Calculated properties

- Hf3ZrO8 (C2/c): SevenNet-l3i5 (machine-learned potential) polycrystalline transverse sound velocity 2.122 km s⁻¹, Debye temperature from elastic constants 317.3 K
- LiCd$_{3}$ (P6$_{3}$/mmc, no. 194): revPBE calculated bandgap 0.00 eV
- ordered Mg$_{0.25}$Zn$_{0.75}$S$_{0.25}$Se$_{0.75}$ (Pm, no. 6): r2SCAN meta-GGA effective mass of electrons 0.16 m₀
- TaCoAl (Cmmm, no. 65): EAM (force field) (remark: doubtful: it relaxed to a cell whose proportions differ from the given one's by over 8%) average volume per atom 14.8 Å³ per atom
- AuFeTe$_{2}$ (P$\bar{3}$m1, no. 164): PET-OMat-S (machine-learned potential) G$_{VRH}$ 15.04 GPa, VRH Young's modulus 41.75 GPa, C$_{11}$ 96.55 GPa, C$_{12}$ 45.96 GPa, C$_{13}$ 40.77 GPa, C$_{33}$ 110.8 GPa
- PbSiAs2 (R3m): PBE+D3(BJ) D(E) averaged from about 0.2 eV below to about 0.2 eV above E$_{F}$ 0.154 states/eV per atom, mean magnitude of the group velocity on the Fermi surface 3.715 10⁵ m/s
- Al3Ga3WO12 (R3), at 6 GPa: DFT-LDA average volume per atom 9.1 Å³ per atom
- Ru$_{2}$PtNi (P2/m, no. 10): DFT (PBE) volumetric mass density 13.90 g/cm3, avg. NN distance r$_{NN}$ 2.664 Å, a-axis length 4.600 Å, unit cell dimension b 2.690 Å, length of lattice vector c 4.652 Å, lattice angle β of the conventional cell 108.9 deg
- Ag$_{2}$NiGeO$_{4}$ (Pmm2, no. 25), +2% biaxial strain in the (001) plane, other dimensions held: vdW-DF2 net spin moment 0.12 μB/atom
- nickel disilicide (Fm$\bar{3}$m, no. 225), -1% uniaxial strain along [111]: DFT (PBEsol) D(E) averaged from about 0.2 eV below to about 0.2 eV above E$_{F}$ 0.298 states/eV per atom, mean magnitude of the group velocity on the Fermi surface 6.504 10⁵ m/s, ΔE vs. the undeformed cell 0.883 meV atom⁻¹, axial stress under uniaxial loading (tensile positive) -2.122 GPa
- BeGeP$_{2}$ (I$\bar{4}$2d, no. 122), -3% uniaxial strain along [001]: DFT (PBEsol) (remark: without LO-TO splitting) highest optical phonon frequency at Γ 626 cm^-1
- PbZn$_{2}$PSb (P4mm, no. 99), at 3 GPa: revTPSS D(E) averaged from about 0.2 eV below to about 0.2 eV above E$_{F}$ 0.408 states/eV per atom
- FeCoSi$_{4}$ (R$\bar{3}$m, no. 166), at 15 GPa: DFT (PBEsol) D(E) averaged from about 0.2 eV below to about 0.2 eV above E$_{F}$ 0.539 states/eV per atom
- CoPtSSe (P$\bar{6}$m2, no. 187): DFT (PBE) (remark: not the ground state) E$_{form}$ -0.03 eV/atom
- Sn$_{2}$CGe (P6$_{3}$mc, no. 186), -1% biaxial strain in the (0001) plane: optB86b-vdW calculated bandgap 0.00 eV
- Li$_{5}$HfP$_{3}$ (C2/c, no. 15): DFT-LDA (remark: doubtful) effective mass of electrons 0.43 m₀
- stannite Cu2HgSiTe4 (I-42m), -3.6% biaxial strain in the (001) plane, other dimensions held: MACE-MPA-0 (machine-learned potential) (remark: without LO-TO splitting) highest optical phonon frequency at Γ 359 cm^-1
- TaTi2C2Si (P-6m2): DFT (PBE) (remark: doubtful: the average over energy may be far from the value at the Fermi level itself, and can even change the other way) D(E) averaged from about 0.4 eV below to about 0.4 eV above E$_{F}$ 0.367 states/eV per atom
- Cu2HgSnS4 (I-4): DFT (PBE) average volume per atom 22.0 Å³ per atom
- PbCuSe$_{2}$ (P4/mmm, no. 123): DFT (PBE) D(E) averaged from about 0.2 eV below to about 0.2 eV above E$_{F}$ 0.631 states/eV per atom, mean magnitude of the group velocity on the Fermi surface 4.919 10⁵ m/s
- CsZnCoF$_{6}$ (Imma, no. 74): r2SCAN meta-GGA net spin moment 0.00 μB/atom
- ordered Zr$_{0.5}$Ti$_{0.5}$Si$_{2}$ (Pmmn, no. 59), +2% biaxial strain in the (010) plane: DFT (PBE) D(E) averaged from about 0.4 eV below to about 0.4 eV above E$_{F}$ 0.290 states/eV per atom, ΔE vs. the undeformed cell 9.085 meV atom⁻¹, mean in-plane stress σ$_{∥}$ (positive = tensile) 4.530 GPa
- FeIr (R$\bar{3}$m, no. 166), -1.5% biaxial strain in the (0001) plane: PET-OMat-S (machine-learned potential) average volume per atom 12.5 Å³ per atom
- beta-NaFeO2-type magnesium silicon nitride, -1% uniaxial strain along [100]: SevenNet-0 (machine-learned potential) average volume per atom 10.8 Å³ per atom